Compound, Space group, Functional, Result, experiment
orthorhombic SbP5O14, #62, r2SCAN, volume 12.8 Å^3/atom, -
Sr2FeO3, Immm, r2SCAN+U, largest magnetic moment from the spin density integrated over an atomic sphere 3.36 μB, Sr2FeO3 (phase not stated): ordered moment 3.1 μB (for Fe)
orthorhombic NO3Br, #19, r2SCAN+rVV10, shear modulus G 5.7 GPa; modulus of elasticity in tension 15.3 GPa; Poisson's ratio (μ) 0.33; calculated density 3.09 g/cm^3; inverse volume compressibility 13.4 GPa; universal anisotropy index A^U 14, -
tetragonal Ca-Y-Ga compound Ca3YGa4, #123, r2SCAN, formation energy -0.52 eV/atom, -
orthorhombic Zr3PdPt2Zn2In, #38, r2SCAN, number of 4d electrons per zirconium atom in filled states 3.1; barycentre of the filled part of the Zr 4d band referenced to the Fermi energy -2.52 eV; number of 4d electrons per palladium atom in filled states 9.4; barycentre of the filled part of the Pd 4d band referenced to the Fermi energy -3.54 eV; number of 5d electrons per platinum atom in filled states 8.9; barycentre of the filled part of the Pt 5d band referenced to the Fermi energy -4.08 eV, -
Zn2MnTe3, Cc, r2SCAN+rVV10, K0 49 GPa, -
C22H20Br2N4O6S2, P-1, HSE06, theoretical minimum direct band gap 3.30 eV; theoretical band gap with SOC 3.27 eV, -
cubic silver vanadium sulfide (Ag3VS4), #215, r2SCAN+rVV10, maximum sulfur nuclear quadrupole resonance (NQR) frequency 0.490 MHz, -